Simulation summary

When the Ba_Ga defect in zinc-blende gallium(III) phosphide [No. 216] is calculated with r2SCAN, the barium Bader net charge at a total defect charge of +1 is 1.30 e, the barium Bader net charge at a total defect charge of 0 is 1.25 e and the barium Bader net charge at a total defect charge of -1 is 1.24 e.

We ran PBEsol on rescaled r2SCAN geometries on one P atom captured by the W monovacancy in tungsten carbide (WC) [No. 187] (remark: not checked against measurements; the small cell strains the interstitial, raising its energy) and found that its log₁₀(N_vac/N_host) for a trapped P fraction of 0.5 at T = 100 °C is -97.5, its log₁₀(N_vac/N_host) for a trapped P fraction of 0.5 at T = 400 °C is -54.3 and its log₁₀(N_vac/N_host) for a trapped P fraction of 0.5 at T = 800 °C is -34.3.

When one impact of a neutral 25 eV Ar atom on β-Si3N4(0001) with 6.0 Si-H and 6.0 NH per nm² (incident along the normal, on a line that passes 0.10 Å from H 0.6 Å above the top and 0.53 Å from N 0.2 Å below the top, slab at 0 K) is calculated with PBEsol molecular dynamics (remark: not checked against measurements; one trajectory, not a mean), the maximum depth d_max of Ar below the topmost host atom (negative above it) is 0.12 Å and the largest recoil energy over all atoms of the slab is 5.50 eV.

When an O atom (bonded to 2 Ga and 2 Zn; 2.66 Å from the defect) at an O vacancy with one H 4.0 Å away (charge -1; as H on metal; the missing O was bonded to 2 Ga and 2 Zn; the metals nearest to the vacant site are Ga at 1.3 Å, Zn at 1.8 Å, Zn at 2.1 Å, Zn at 3.2 Å and Zn at 3.4 Å) in amorphous GaZnO_x (Ga/Zn = 1/1) is calculated with LAK on r2SCAN geometries (remark: such values missed their lab check; a learned potential made the glass; metals trap two of the electrons), the oxygen-17 quadrupolar coupling C_Q is 2.63 MHz.

We ran PBEsol on HSE06 geometries on the La_Zr–La_Zr complex in monoclinic zirconium dioxide (charge -1, spin 1/2, about C1 symmetry, nucleus: Zr with 7 O at 2.05 to 2.27 Å, 2.18 Å from the atom with the most spin) (remark: this charge is never the stable one) and found that its ⁹¹Zr nuclear quadrupole coupling constant (NQCC) is 24.2 MHz and its Voronoi spin population of the atom is -0.012 electrons.

We ran HSE06 on the Al_Si–Al_Si complex in 4H-silicon carbide (4H polytype, charge 0, spin 1, on the quasi-cubic site of Si and the quasi-cubic site of Si, about Cs symmetry, nucleus: Si with 4 C at 1.83 to 1.90 Å, 1.83 Å from the atom with the most spin) (remark: the ground state is unsure; probably depends on the cell's size; the isotropic part lacks core polarization) and found that its Fermi-contact hyperfine coupling a for silicon-29 is 14.8 MHz and its silicon-29 dipolar hyperfine coupling constant (A∥ − A_iso)/2 is -0.15 MHz.

We ran HSE06 on r2SCAN geometries on an O atom (neighbours Ga at 1.86 Å (which has 3 O), Zn at 2.01 Å (4 O), Zn at 2.04 Å (4 O), Zn at 2.06 Å (4 O); H at 2.14 Å; 2.14 Å from the defect) at an O vacancy with one H 3.4 Å away (charge 0; as H on metal; the missing O was bonded to 2 Ga and 1 Zn; the metals nearest to the vacant site are Ga at 1.3 Å, Ga at 2.0 Å, Zn at 2.6 Å, Zn at 3.1 Å and Zn at 3.4 Å) in amorphous In-Ga-Zn oxide (In:Ga:Zn = 1:1:2) (remark: a learned potential made the glass; this form is never the stable one in HSE06) and found that its s-projected atomic spin population (PAW sphere) is 0.005 electrons and its on-site p spin magnetisation within the PAW radius is 0.063 electrons.

When the reaction I(g) → I(surface) on initially bare CoSi2(111), ending in a Si-Co-Si trilayer, after adsorbing 8.2 I per nm² (1.10 nm² cell) is calculated with RPBE//r2SCAN+rVV10 (remark: not checked against measurements), the mean ΔE_rxn from zero up to this coverage is -1.55 eV.

We ran HSE06 (relaxed in HSE06) on H interstitial in 1:1:1 (In:Ga:Sn) amorphous In-Ga-Sn oxide (Fermi level at the conduction band minimum, against ½H2) (remark: a learned potential made the glass; not checked against measurements; some of its traps are shallow in r2SCAN, and may ionise in a larger cell) and found that its standard deviation of the site-dependent formation energy for the charge state q = -1 is 0.38 eV.

When H interstitial in amorphous Sn-Zn-O (Sn:Zn = 1:1) (155-atom sample no. 6) is calculated with DD-PBE0 + transition-state theory with r2SCAN prefactors (remark: a learned potential made the glass; the activation energy is too high, to judge by measurements on In-Ga-Zn oxides), the Ea of defect diffusion in charge state +1, 100–400 °C is 1.14 eV and the log10 of the diffusion pre-exponential factor D0 in cm²/s, charge state +1, 100 to 400 °C is -1.2.

When loss of one I atom from adsorbed Al(CH2CHCH2)I to the surface, forming Al(CH2CHCH2)* and I*, on Al-terminated Ni2Al3(10-11) is calculated with optB88-vdW//rev-vdW-DF2 (remark: this method puts whole depositions too far uphill), the reaction energy for separately adsorbed reactants and products is -0.06 eV.

We ran rev-vdW-DF2 on the reaction SiH3N(CH3)2* → SiH2N(CH3)2* + H* on Ni/Si-terminated NiSi(111) precovered with 1.9 (Cp) per nm² (1.54 nm² cell) (remark: this method missed its lab check on clean surfaces' barriers; the saddle has no imaginary mode on a rigid slab; the saddle is mainly another motion than the bond's breaking; the clean surface's cell may differ in width; the clean surface's value is doubtful) and found that its ΔΔE_TS (covered − clean, each vs. gas phase) is 0.51 eV.

We ran HSE06 on r2SCAN geometries on an O atom (bonded to 2 In and 1 Ga; 3.71 Å from the defect) at an O vacancy holding one H (charge -1; as H on metal; the missing O was bonded to 2 In and 1 Ga; nearest metals Ga at 1.9 Å, In at 2.2 Å, In at 2.3 Å, In at 3.0 Å and In at 3.6 Å) in amorphous InGaO_x (In/Ga = 2/1) (remark: such values missed their lab check; a learned potential made the glass; it may ionize in a larger cell; metals trap two of the electrons, and in HSE06 such forms are almost never as stable as charge +1; includes a lasting rearrangement of the glass) and found that its oxygen-17 quadrupolar coupling C_Q is 4.77 MHz.

We ran harmonic transition-state theory on RPBE//rev-vdW-DF2 on the reaction Rh(CH2CHCH2)(CO)2* → Rh(CH2CHCH2)(CO)* + CO* on Al/Rh-terminated RhAl(110) precovered with 2.0 CH3CH(CH2)CH3 per nm² (1.01 nm² cell) (remark: the layer rearranges into a higher form than its reference, and a lower one may exist; may be too fast, as any rise to the separated fragments isn't counted) and found that its base-10 logarithm of the forward reaction rate constant in s⁻¹ at 200 °C is 13.0, its base-10 logarithm of the forward reaction rate constant in s⁻¹ at 300 °C is 13.1, its base-10 logarithm of the forward reaction rate constant in s⁻¹ at 400 °C is 13.1 and its log10 of the reactive sticking probability at 300 °C, assuming no blocking by the layer is -0.1.

When Si_2O≡Si dangling bond near the Si(001)/HfSiO4 interface (0.7 Å into the Si from interface 1, the upper (001) face of Si against HfSiO4, total charge 0, reaction: Si-H → bare Si + H in a nearby bond) is calculated with RPBE + transition-state theory with a kT/h prefactor (remark: one path at one site in one model; the same calculation in HSE06 missed its lab check), the log10(kf/s⁻¹) with zero-point energy correction at 125 °C is -20.0, the log10(kf/s⁻¹) with zero-point energy correction at 400 °C is -6.3, the log10 of the ZPE-corrected reverse rate constant in s⁻¹ at 125 °C is 3.7 and the log10 of the ZPE-corrected reverse rate constant in s⁻¹ at 400 °C is 7.7.

When a substitutional Rh impurity at a lattice site 1.8 Å beneath the (100) surface of Ir is calculated with rev-vdW-DF2 (remark: the real surface reconstructs, unlike this one), the Rh height above the topmost atoms of the clean surface is -1.84 Å, the Δr(Rh) relative to the lattice site is 0.02 Å, the minimum Rh–Ir interatomic distance is 2.65 Å, the net Bader charge of Rh is 0.16 e and the greatest distance moved by a host atom is 0.02 Å.